Calculated properties

According to r²SCAN+SOC, Ca<sub>2</sub>Ir<sub>4</sub>InGe<sub>3</sub> [C222] has an electronic density of states near the Fermi level (within about 0.4 eV) of 0.406 states/eV per atom.
At the HSE06 level, V<sub>Pt</sub><sup>0</sup> (next to 4 Nb and 8 Pt) in NbPt<sub>6</sub>Sn [P4/mmm] (32-atom simulation cell) shows an electronic density of states near the Fermi level (within about 0.4 eV) of 0.380 states/eV per atom.
According to r2SCAN, Bi<sub>W</sub> in NbW<sub>2</sub>MoCo<sub>8</sub> [P-4m2] (site fraction 1/4) has an electronic density of states near the Fermi level (within about 0.4 eV) of 0.985 states/eV per atom, a spin polarization near E<sub>F</sub> of -37.61 % and a maximum local spin moment of 1.897 μB.
At the r2SCAN level, Nb<sub>Pd</sub> in B2 MnPd [Pm-3m] (site fraction 1/16) shows an electronic density of states near the Fermi level (within about 0.4 eV) of 0.464 states/eV per atom, a spin polarization near E<sub>F</sub> of 2.10 %, a total magnetic moment per cell of 2.724 μB and a maximum local spin moment of 4.281 μB.
According to HSE06, a neutral Zr vacancy (3-fold site) in Zr4InN3 [P63/mmc] (48-atom cell) has an electronic density of states near the Fermi level (within about 0.4 eV) of 0.267 states/eV per atom.
According to v2-sregTM, Sc4PBi3 [Cmmm] has an electronic density of states near the Fermi level (within about 0.4 eV) of 0.271 states/eV per atom.
At the HSE06 level, O substituting for N (site 4 of 4) in Ta7NbN4 [P3m1] (1 in 16) shows an electronic density of states near the Fermi level (within about 0.4 eV) of 0.341 states/eV per atom.
At the AM05 level, Pt<sub>Co</sub> in ZrCo<sub>4</sub>Pd [F-43m] (site fraction 1/16) shows an electronic density of states near the Fermi level (within about 0.4 eV) of 1.299 states/eV per atom, a spin polarization near E<sub>F</sub> of -65.64 %, a total magnetic moment per cell of 20.66 μB and a maximum local spin moment of 1.420 μB.
According to PBEsol, a neutral Ti vacancy (next to 2 C and 3 O) in Ti8C4O3 [C2/m] (30-atom cell) has an electronic density of states near the Fermi level (within about 0.4 eV) of 0.410 states/eV per atom.
According to PBEsol, V<sub>Ge</sub><sup>0</sup> (site 3 of 3) in ordered Sn<sub>0.5</sub>Ge<sub>0.5</sub> [P-1] (24-atom simulation cell) has an electronic density of states near the Fermi level (within about 0.4 eV) of 0.311 states/eV per atom.
At the PBEsol level, Hf<sub>Ag</sub> in CuAl2-type AgIn<sub>2</sub> (site fraction 1/8) shows an electronic density of states near the Fermi level (within about 0.4 eV) of 0.430 states/eV per atom.
At the r2SCAN level, Si<sub>P</sub> in NiAs-type AlP [P6<sub>3</sub>/mmc] (dopant: Si, 4.17%) shows an electronic density of states near the Fermi level (within about 0.4 eV) of 0.180 states/eV per atom.
According to BEEF-vdW, Ta<sub>3</sub>Nb<sub>3</sub>W [Cm] has an electronic density of states near the Fermi level (within about 0.4 eV) of 1.221 states/eV per atom.
According to r²SCAN+SOC, Se<sub>P</sub> (site 1 of 3) in W<sub>2</sub>P<sub>3</sub> [C2/m] (site fraction 1/18) has an electronic density of states near the Fermi level (within about 0.4 eV) of 0.335 states/eV per atom.
At the r²SCAN+D3(BJ)+SOC level, a neutral Au vacancy in SrAuZn2Sn [I4mm] (25-atom cell) shows an electronic density of states near the Fermi level (within about 0.4 eV) of 0.351 states/eV per atom.
At the HSE03 level, Hg<sub>Al</sub> in Mg<sub>6</sub>ZnAl [P-6m2] (site fraction 1/6) shows an electronic density of states near the Fermi level (within about 0.4 eV) of 0.323 states/eV per atom.